1. bare Ru(0001), pentakis(dimethylamido)tantalum adsorbed on a full inhibitor layer of bis(dimethylamino)dimethylsilane (bound by SiMe2(NMe2)2 → SiC6H17N2* + ½ H2; 1.9 per nm²), less one molecule per cell,, 1.57 nm² cell: optB88-vdW//r²SCAN+rVV10 (remark: not checked against measurements) molecular adsorption energy (negative if bound) -1.41 eV
2. SiOCH, modeled as methylated amorphous SiO2 with 2.8 Si-CH3 and 1.4 OH per nm², reaction O-H* + Ru(EtCp)2 → O-Ru(EtCp)* + EtCpH (Ru(EtCp)2 = bis(ethylcyclopentadienyl)ruthenium) at a full inhibitor layer of butylphosphonic acid (bound by BuPO3H2 + OH* → PC4H10O3* + H2O; 0.7 per nm²), cell footprint 1.45 nm², gas pressure set to 10 Pa: transition-state theory on r²SCAN+rVV10 (remark: not checked against measurements; one patch of a glass that a learned potential made; the slab may have a lower form; with estimated vibrations) log10 of the prefactor of the reaction from the adsorbed state in s⁻¹ (250 °C) 13.2, log10 of the rate constant of the reaction from the adsorbed state in s⁻¹ (250 °C) -11.1
3. gas-phase dissociative electron attachment e⁻ + AlMe2(OMe) → AlMe2 + OCH3⁻: CCSD(T)//ωB97X-D3(BJ) (remark: not checked against measurements) thermochemical threshold energy at 0 K 3.55 eV
4. amorphous InGaZnO4 of low density (5.24 g/cm³), O atom (bonded to 1 Ga and 3 Zn; 3.66 Å from the defect) at interstitial H (charge -1; as H on metal; nearest metals Zn at 1.6 Å, Zn at 1.7 Å, Ga at 3.0 Å, In at 3.1 Å and Zn at 3.1 Å): HSE06 on r²SCAN geometries (remark: such values missed their lab check; a learned potential made the glass; usually not the lowest form at this charge; includes a lasting rearrangement of the glass) quadrupole coupling C_Q of ¹⁷O -1.93 MHz
5. SiF2I + F channel of gas-phase SiF3I dissociation: r²SCAN-D4//ωB97X-D3(BJ) (remark: not checked against measurements) bond dissociation energy at 0 K 6.56 eV
6. Mo (Im-3m), F-O pair (F off-centre on a vacant Mo site and interstitial O), 108-site supercell, 2.87 Å apart, sharing no host neighbours, F beside 5 Mo, O beside 4 Mo: r2SCAN change in the relaxation volume on pairing -0.4 Å³, largest displacement of a host atom 0.35 Å, Bader charge of F -0.79 e, shortest F-Mo distance 2.24 Å, displacement of F off the lattice site 0.97 Å, Bader charge of O -1.22 e
7. ZnO(10-10) (wurtzite, P6_3mc, bare surface), ligand transfer O* + NbCl5 → O-NbCl4* + Cl*, which hands Cl to a top Zn atom (originally bonded to 3 O), in-plane supercell area: 1.34 nm2: ωB97M-V//r²SCAN+rVV10 (remark: not checked against measurements) adsorption energy before reaction (negative if bound) -4.13 eV, reaction energy (from the separated reactants to the product) -4.38 eV, reaction energy (from the separated reactants to the product, at the best site found) -4.36 eV
8. a-In-Zn-O (cation ratio In:Zn = 1:1), O atom (bonded to 2 In and 2 Zn; 2.86 Å from the defect) at an O vacancy (charge 0; the missing O was bonded to 2 In and 1 Zn; nearest metals Zn at 1.7 Å, In at 1.7 Å, In at 2.1 Å, In at 3.2 Å and In at 3.4 Å): r2SCAN (remark: such values missed their lab check; a learned potential made the glass) quadrupole coupling C_Q of ¹⁷O 2.01 MHz, field-gradient asymmetry η 0.45
9. zincblende InP (F-43m, #216), cadmium replacing indium (Cd_In), q = -1, defect density 1×10²⁰ cm⁻³, without phonon-carrier scattering: PBEsol (partly with r²SCAN force constants) + T-matrix and Boltzmann transport (remark: the same calculation in r2SCAN missed its lab check on dopants that give free carriers; the defect's scattering is probably a little low) mean phonon-defect scattering rate from the force-constant change alone (0.5 THz) 0.0077 ns⁻¹, mean phonon-defect scattering rate from the force-constant change alone (1 THz) 0.24 ns⁻¹, mean phonon-defect scattering rate from the force-constant change alone (1.5 THz) 7.1 ns⁻¹, mean phonon-defect scattering rate from the force-constant change alone (2 THz) 18 ns⁻¹, mean phonon-defect scattering rate from the force-constant change alone (3 THz) 1.1 ns⁻¹
10. association complex formed by TaF5 and Zn(C2H5)2 in the gas phase before they exchange ligands to yield Ta(C2H5)F4 and Zn(C2H5)F, S = 0: ωB97X-D3(BJ) Zn-F distance (bond that the reaction forms) 2.69 Å, Zn-F Mayer bond order (bond that the reaction forms) 0.04
11. SiH3F adspecies on the Si termination of tetragonal WSi2(112): rev-vdW-DF2 (remark: this method missed its lab check on binding energies) harmonic free energy of adsorption at 10 Pa (200 °C) 0.77 eV, harmonic free energy of adsorption at 10 Pa (300 °C) 0.97 eV, harmonic free energy of adsorption at 10 Pa (400 °C) 1.17 eV
12. Sc2Rh5GaB2 (P4/mbm), r2SCAN structure: HSE06 mean Fermi velocity 4.81 ×10⁵ m/s
13. amorphous In2O3, In atom (bonded to 6 O; 3.84 Å from the defect) at an O vacancy (charge 0; the missing O was bonded to 3 In; nearest metals In at 1.9 Å, In at 2.4 Å, In at 3.1 Å, In at 3.7 Å and In at 3.8 Å): r2SCAN (remark: such values missed their lab check, which had only other elements; a learned potential made the glass; the structure isn't a minimum in HSE06; it may ionize in a larger cell; includes a lasting rearrangement of the glass) quadrupole coupling C_Q of ¹¹⁵In 61 MHz, field-gradient asymmetry η 0.63
14. a free-standing (111) film of 5 cation layers cut from polar orthorhombic (Pca21) ZrO2, polar axis c, with 1 HF taken up on each face per 46 Å² cell: r²SCAN+rVV10 (remark: not checked against measurements; it may have no barrier to the lower form; only metastable) effective coordination number in cation layer 1 (counted from the polarization's positive face) 5.8, effective coordination number in cation layer 2 (counted from the polarization's positive face) 6.6, effective coordination number in cation layer 3 (counted from the polarization's positive face) 6.5, effective coordination number in cation layer 4 (counted from the polarization's positive face) 6.4, effective coordination number in cation layer 5 (counted from the polarization's positive face) 5.9
15. H-loss channel forming CBrI2⁻ in DEA to gaseous CHBrI2: B2GP-PLYP-D3(BJ)//ωB97X-D3(BJ) (remark: not checked against measurements) thermochemical threshold energy at 0 K 1.48 eV
16. gaseous YCl2Br, name: bromodichloroyttrium: binary-encounter-Bethe (BEB) theory on Hartree-Fock orbitals with an ωB97M-V threshold (remark: not checked against measurements; Hartree-Fock's electronic state may differ from DFT's) total electron-impact ionization cross section at 100 eV 13.2 Å², total electron-impact ionization cross section at 200 eV 10.1 Å², total electron-impact ionization cross section at 500 eV 5.79 Å², total electron-impact ionization cross section at 1000 eV 3.47 Å²
17. a-Ga-Zn-O (cation ratio Ga:Zn = 1:1), O atom (bonded to 2 Ga and 1 Zn; 3.84 Å from the defect) at an O vacancy holding two H (charge +2; as one H on metal and a hydroxyl; the missing O was bonded to 2 Ga and 2 Zn; nearest metals Ga at 1.8 Å, Zn at 2.6 Å, Zn at 2.9 Å, Ga at 3.0 Å and Zn at 3.1 Å): r2SCAN (remark: such values missed their lab check; a learned potential made the glass) quadrupole coupling C_Q of ¹⁷O 6.71 MHz, field-gradient asymmetry η 0.38
18. β-Si3N4 (P63/m, #176), interstitial carbon (C_i), charge 0, spin 1, about Cs symmetry, nucleus: N with 3 Si at 1.71 to 1.73 Å, 3.92 Å from the atom with the most spin: r²SCAN on HSE06 geometries quadrupole coupling eQVzz/h of ¹⁴N -2.35 MHz, net spin on the atom (in its Voronoi cell) 0.016 electrons
19. amorphous In-Ga-Zn oxide (In:Ga:Zn = 1:3:6), Zn atom (neighbours O at 1.82, 1.91 and 1.94 Å; nearest metal Zn at 2.87 Å; 2.49 Å from the defect) at interstitial H (charge +1; as a hydroxyl; nearest metals Zn at 2.4 Å, Zn at 2.5 Å, Zn at 2.5 Å, Zn at 2.6 Å and Ga at 2.8 Å): r2SCAN (remark: such values missed their lab check; a learned potential made the glass) quadrupole coupling C_Q of ⁶⁷Zn 54.9 MHz, field-gradient asymmetry η 0.40
20. amorphous Al2O3, one Ar atom, at one cell's lowest site, centred 2.37 Å from the nearest atom of the undisturbed glass, closest contact Ar to Al 2.71 Å: rev-vdW-DF2 on r²SCAN+rVV10 geometries (remark: not checked against measurements; a learned potential made the glass) solution energy (from the free gas, negative if bound) 0.95 eV
21. a free-standing (001) film of 6 cation layers cut from polar orthorhombic (Pca21) HfO2, polar axis c, with 4 H2O taken up on each face per 26 Å² cell, faces named by its polarization as cut: LDA on r²SCAN+rVV10 geometries (remark: not checked against measurements; the film left that phase as it relaxed, and what it became depends on the search; some molecules are loosely bound and turn easily; sensitive to the arrangement of H) vacuum level at the polarization's positive face minus that at its negative face -0.65 eV
22. C (Fd-3m, #227), ruthenium substitutional (Ru_C), net magnetization 1 μB (q = +1), 0 μB (q = 0): DD-r²SCAN (remark: such barriers missed their lab check, and real ones can be far lower) classical capture barrier from the configuration-coordinate curves (hole capture at charge 0) 0.23 eV, Marcus capture barrier (hole capture at charge 0) 0.12 eV
23. aqueous-phase conversion of [VO(O2)(OH)2]⁻ to [VO(O2)2(H2O)]⁻ by H2O2 with release of H2O, ligand, in any protonation state: peroxide: r²SCAN-D4/SMD//B3LYP-D4 with no outer waters (remark: not checked against measurements, and ωB97M-V/SMD's mean absolute error on binding constants is 8.1 log units) log10 of the equilibrium constant at 25 °C 6.2
24. Ta2C (P-3m1), Cu on Ta's site: PBEsol on r²SCAN geometries (remark: not checked against measurements) solution energy (against bulk Cu and bulk Ta) 3.48 eV
25. CH3F/β-Mo2N(001) (mixed Mo/N termination): detailed balance with unit sticking on r²SCAN+rVV10//rev-vdW-DF2 (remark: the same calculation in rev-vdW-DF2 missed its lab check on binding energies) log10 of the desorption rate constant in s⁻¹ (200 °C) 9.1, log10 of the desorption rate constant in s⁻¹ (300 °C) 10.1, log10 of the desorption rate constant in s⁻¹ (400 °C) 10.7
26. gaseous Zn(OH)(hfac), name: (hexafluoroacetylacetonato)(hydroxo)zinc: ωB97M-V//ωB97X-D3(BJ) (remark: not checked against measurements) vertical ionization energy 10.32 eV, adiabatic ionization energy 9.84 eV, vertical electron affinity 1.49 eV, adiabatic electron affinity 2.03 eV, anion vertical detachment energy 2.47 eV
27. otherwise H-saturated Si(001)(2×1), reaction GeH4(g) → GeH3* + H* (dissociative adsorption; GeH3 goes to the Ge atom and H to the Si atom) at the two atoms of one dimer (bare Si and bare Ge), 2.36 nm² simulation cell: transition-state theory on ωB97M-V//r²SCAN+rVV10 with a CCSD(T) cluster correction (remark: r2SCAN+rVV10 missed its lab check on barriers) log10 of the rate of crossing the barrier in s⁻¹ (from the gas at 1 Torr, per free site, 400 °C) 1.4, log10 of the rate of crossing the barrier in s⁻¹ (from the gas at 1 Torr, per free site, 600 °C) 1.8, log10 of the rate of crossing the barrier in s⁻¹ (from the gas at 1 Torr, per free site, 800 °C) 2.1, log10 of the rate of crossing the barrier in s⁻¹ (from the gas at 1 Torr, per free site, 1000 °C) 2.4, log10 of the rate constant of crossing the barrier in s⁻¹ (from the adsorbed state, 400 °C) 8.7, log10 of the rate constant of crossing the barrier in s⁻¹ (from the adsorbed state, 600 °C) 9.5
28. O vacancy with two H inside, in amorphous InGaZnO (cation ratio In:Ga:Zn = 1:1:4), n = 6 electron-trap sites, EF = E_CBM: HISS (remark: a learned potential made the glass; not checked against measurements) share of sites whose stable charge is +2 67 %, share of sites whose stable charge is 0 33 %
29. Al substituting for Sc at the Σ5 (310)[001] symmetric tilt grain boundary in L1_2-Al3Sc, most stable site, one antisite atom per 1.06 nm²: r2SCAN shortest Al-Al distance from the antisite atom 2.85 Å, shortest Al-Sc distance from the antisite atom 3.16 Å, Bader charge of the Al antisite atom 0.17 e, Voronoi volume of the Al antisite atom 20.5 Å³
30. 5-layer stack of GaS in AbbA BccB CaaC AbbA BccB stacking, anion positions in capital letters, lowest atomic plane first: optB86b-vdW (remark: not checked against measurements) lattice constant (fixed at the lone layer's) 3.592 Å, interlayer binding energy (per interface) 19.28 meV/Å², electrostatic potential step (vacuum above minus below) -62.5 mV, out-of-plane 2D polarization (positive upward) -0.553 pC/m
31. [1-100] symmetric tilt grain boundary with (11-22) boundary plane in hcp Ti: RPBE (remark: not checked against measurements; the work of separation may be too high; may depend on the cell's size; the boundary is a wide layer) work of separation 3.64 J/m²
32. gas-phase dissociation ZrCpH3 → ZrH3 + Cp: PBE0-D3(BJ)//ωB97X-D3(BJ) (remark: not checked against measurements) bond dissociation energy at 0 K 4.62 eV